DFT results

## Sc2Ti2CBi2 (001) (I4/mmm, no. 139), 14.9-Å-thick slab
PBEsol results
calculated band gap: 0.00 eV